First-principles data

transition-state theory on ωB97M-V//PBE0-D3(BJ) gives the gas-phase reaction Ge(OiPr)4 → GeH(OiPr)3 + Me2CO (remark: not checked against measurements) a decadic logarithm of k∞ in s⁻¹ at a temperature of 200 °C of -13.9, a decadic logarithm of k∞ in s⁻¹ at a temperature of 300 °C of -9.1 and a decadic logarithm of k∞ in s⁻¹ at a temperature of 400 °C of -5.7.
TASK on r²SCAN geometries predicts that boron-doped Si₃Ge (P-4m2) containing 7.5×10²⁰ cm⁻³ of substitutional B_Si (2.08% of that sublattice) (ordered alloy, periodic array of neutral dopants, site beside 4 Si, at the undoped r2SCAN lattice, site symmetry -42m, no spin-orbit coupling) (remark: not checked against measurements; another form is close in energy, and other methods may prefer it) has a ΔE_VBM (doped minus undoped, host cores aligned) of 0.088 eV, a valence-band-edge spectral weight after doping of 99 %, a boron character of the valence band edge of 1.9 %, a conduction-band shift ΔE_c relative to the undoped crystal, aligned at the host cores of 0.033 eV, a Bloch character retained by the conduction band edge of 99 % and a boron character of the conduction band edge of 0.0 %.
B2GP-PLYP-D3(BJ)//ωB97X-D3(BJ) predicts that Cl atom loss from gaseous GeFCl to form GeF (remark: not checked against measurements) has a D_0 of 4.19 eV.
PBEsol ΔSCF on r²SCAN+rVV10 geometries predicts that a surface Ru atom (bonded to 9 Ru, and to 2 C of the adsorbate; 0.2 Å above the adsorbate-free surface's top heavy atom) beside intact adsorbed 1,3-dimethylimidazol-2-ylidene on adsorbate-free Ru(0001) (coverage = 0.99/nm2) (remark: its lab check passed, but had no case like this) has a Ru 3d5/2 binding energy (referenced to the Fermi level, calibrated to one measured line) of 279.71 eV and a Ru 3d5/2 binding energy shift relative to the substrate peak of -0.28 eV.
PBEsol on r²SCAN+rVV10 geometries predicts that a P4mm BaTiO₃(001) slab between two RuO₂-terminated SrRuO₃(001) electrodes held at the same potential (13 cation planes with BaO outermost, SrRuO₃ (Pm-3m perovskite) strained to the film's in-plane cell, sharp-interface monodomain model) (remark: the same calculation in r2SCAN+rVV10 missed its lab check; sensitive to spin; a band edge may be pinned at the Fermi level; includes any change in the interface's bonding) has a ΔΦ_B for electrons (P away from electrode − P toward electrode) of 0.49 eV.
ωB97M-V/SMD//B3LYP-D4 with no outer waters predicts that [FeF(H₂O)₅]⁺ dissolved in water (spin quintet, in an octahedral ligand field) has a partial charge on Fe from IAO population analysis of 1.43 e, a partial charge of the coordinated fluorine atom in the intrinsic atomic orbital basis of -0.82 e, an average net charge per water ligand from IAO population analysis of 0.08 e, an IAO charge on the most positive H of 0.430 e and a N_α − N_β on Fe of 3.77.
RPBE gives the Σ5 (210)[001] symmetric tilt grain boundary in rock-salt TaC (remark: not checked against measurements) a work of separation into two free surfaces of 2.68 J m⁻².
r²SCAN+rVV10 gives C (P63/mmc) (graphitic structure, in tension along [10-10], other stresses relaxed) a true tensile stress σ at ε = 1% of 10.5 GPa, a true tensile stress σ at ε = 2.5% of 25.4 GPa, a true tensile stress σ at ε = 5% of 47.7 GPa, a true tensile stress σ at ε = 7.5% of 66.7 GPa, a true tensile stress σ at ε = 10% of 82.1 GPa and a true tensile stress σ at ε = 12.5% of 93.9 GPa.
HSE gives interstitial O near the a-Al₂O₃/a-InGa₃Zn₂O₈ interface (6.4 Å into the amorphous InGa3Zn2O8 from interface 2, bonded to 1 O at charge +2, bonded to 1 Ga + 2 In + 1 Zn at charge -2) (remark: one site in one model; the defect moves or rebonds away from this site) a total spin magnetic moment (q = 0) of 0.00 Bohr magnetons, a nearest-neighbor distance of the O atom, to Ga, charge state 0 of 1.889 Å and a net atomic charge on the O atom from IAO population analysis, charge state 0 of -0.92 e.
HSE gives Mn on Zn's site in wurtzite ZnO (P63mc) (charge +1, spin 2, about Cs symmetry, nucleus: Zn with 4 O at 1.95 to 2.02 Å, 3.26 Å from the atom with the most spin, mean of 2 alike) (remark: the isotropic part lacks core polarization) a smallest-magnitude principal value of the ⁶⁷Zn hyperfine tensor of 1.44 MHz, a principal component of A(⁶⁷Zn) with the second-largest absolute value of 1.54 MHz and a largest-magnitude principal value of the ⁶⁷Zn hyperfine tensor of 2.08 MHz.
optB88-vdW//rev-vdW-DF2 predicts that the decomposition SiHI₂* → SiHI* + I* over Si-terminated IrSi(011), indexed with b < a < c (remark: the same calculation in rev-vdW-DF2 missed its lab check) has an intrinsic activation energy of the surface step, from the adsorbed reactant of 0.04 eV.
r²SCAN-D4//ωB97X-D3(BJ) predicts that Fe(C₄H₆)⁻ formation through loss of neutral CO in DEA to gaseous Fe(C₄H₆)(CO) (ligand: butadiene) (remark: not checked against measurements; a ground state's spin is unsure) has a thermodynamic threshold energy at 0 K of 1.66 eV.
r²SCAN+rVV10 predicts that Pca2₁ ZrO₂ with 12.5% B on cation sites, compensated by vacancies on 3.12% of O sites (relaxed lattice parameters and positions (zero stress), one Zr₂₈B₄O₆₂ SQS, no configurational averaging) (remark: not checked against measurements; the polar phase is strongly distorted) has an a of 5.248 Å, a lattice constant b of 5.117 Å and a unit-cell edge c of 5.028 Å.
ωB97M-V/SMD//B3LYP-D4 with 12 explicit outer waters predicts that the ligand exchange [CrO₃(OH)]⁻ + H⁺ + Cl⁻ → [CrO₃Cl]⁻ + H₂O in water (remark: not checked against measurements, and ωB97M-V/SMD's mean absolute error on binding constants is 1.8 log units) has a log10(K_eq) at T = 25 °C of -1.4 and a standard reaction free energy ΔG° at 25 °C of 7.9 kJ mol⁻¹.
r²SCAN+rVV10 with HSE06 band edges predicts that As incorporated on the Sn sublattice (As_Sn) in α-tin monoxide (using elemental reference phases for the atomic chemical potentials) (remark: an unsure finite-size correction; not checked against measurements) has a midgap formation energy of 1.76 eV and an energetically most favorable charge state, Fermi level halfway between VBM and CBM of 1 e.
r²SCAN on r²SCAN+rVV10 geometries predicts that a C atom (in C8H10O2Ru; bonded to 2 H, C and Ru; one of 2 alike) of the adsorbed product of the step Ru(dmbd)(CO)3 → Ru(dmbd)(CO)2* + CO (dmbd = 2,3-dimethylbutadiene) on hydroxyl-terminated α-Al₂O₃(0001) at a bridging OH coverage of 15.3 nm⁻² (coverage = 0.73/nm2) (remark: the product may have lower forms) has a ground-state Bader charge of C of -0.17 e, a final-state Bader charge of C, including the core-hole charge of -1.20 e and a Bader electrons gained by the adsorbate upon core-hole creation (overestimates the charge transfer) of 0.12.
PBE0-D3(BJ)/SMD//B3LYP-D4 predicts that Si–N bond cleavage in Si(CH₃)₂(NH₂)-NHSiH₃ (a cluster model of SiCN) by HF₂⁻ in aqueous solution (extra explicit waters: 3, etchant: 1 M, mechanism: associative) (remark: this method missed its lab check; probably overstates the barrier, as another protonated group would leave first; ωB97M-V's Si-N barriers are far below those from measured etch rates) has a Gibbs free energy barrier at 25 °C (largest rise from the reactants or any preceding minimum) of 69.6 kJ mol⁻¹ and a log10 of the reaction rate per bond in 1/s from the Eyring equation at 25 °C with 1 M etchant of 0.6.
ωB97M-V//ωB97X-D3(BJ) predicts that the gas-phase dissociative ionization e⁻ + W(CO)4(CNMe) → W(CO)4⁺ + CNMe + 2 e⁻ (CNMe: methyl isocyanide) (remark: not checked against measurements; far from the other functionals) has a thermodynamic threshold energy at 0 K of 9.89 eV.
rev-vdW-DF2 predicts that cyclo[CH2CH2CH2CH2CHCH] adsorbed on Mo(321) (remark: this method missed its lab check) has an adsorption energy (negative values indicate binding) of -1.91 eV and a formation energy relative to CH₄(g) and H₂(g) of 3.31 eV.
DD-RSH-CAM predicts that As on O's site in rhombohedral BaTiO3 (R3m) (remark: a further charge may be stable; this method missed its lab check) has a maximum stable charge state of 5 e and a lowest stable charge state of -1 e.
HSE06 ΔSCF on r²SCAN+rVV10 geometries predicts that a surface Ga atom (bonded to 3 O, and to C of the adsorbate; 1.9 Å below the adsorbate-free surface's top heavy atom) beside reacted AlMe3 (split into C2H6Al (on O) and CH3 (on Ga)) on InGaZnO₄ (amorphous, 6.9 surface OH per nm²) (coverage = 0.86/nm2) (remark: its lab check passed, but had no case like this; one small patch, and a learned potential made the glass; the surface is metastable, as it has a lower form; its calibration, in a metal, may not carry over; other products may be lower) has a binding energy E_b of the gallium 2p3/2 level with respect to the vacuum level of the surface without adsorbates (calibrated to one measured line) of 1121.70 eV.
r²SCAN predicts that the 14 O atoms (those within 4 Å of the defect) at an O vacancy (charge 0; the missing O was bonded to 1 In and 3 Zn; nearest metals Zn at 1.7 Å, Zn at 1.9 Å, In at 2.2 Å, Zn at 2.4 Å and Zn at 3.1 Å) in a-InZnO (In:Zn = 1:3) (remark: not checked against measurements; a learned potential made the glass; it may ionize in a larger cell) has a mean O 1s binding energy shift in the initial-state approximation, relative to the same atoms without the defect of 0.02 eV.
scalar-relativistic Hartree-Fock predicts that a single gas-phase pair of neutral Mo and Xe atoms (lowest electronic state found, classical scattering, repulsive part of the potential, vs. center-of-mass energy) (remark: not checked against measurements) has a diffusion cross section at 100 eV of 5.96 Å², a diffusion cross section at 300 eV of 3.68 Å², a diffusion cross section at 1000 eV of 1.97 Å² and a diffusion cross section at 3000 eV of 1.06 Å².
r²SCAN predicts that an O atom (bonded to 2 Ga and 1 Zn; to 1 In and 2 Ga without the defect; 2.82 Å from the defect) at an O vacancy (charge 0; the missing O was bonded to 1 In and 2 Ga; nearest metals Ga at 1.2 Å, In at 1.9 Å, Ga at 2.1 Å, Ga at 3.3 Å and Zn at 3.4 Å) in amorphous InGaZnO_x (In/Ga/Zn molar ratio 2/1/2) (remark: not checked against measurements; a learned potential made the glass; it may ionize in a larger cell; with the core hole its sign may differ) has an initial-state O 1s core-level shift (CLS) from the mean O binding energy in the defect-free film of -0.30 eV and an initial-state contribution to the O 1s binding energy shift, referenced to the same atom with no defect present of -0.32 eV.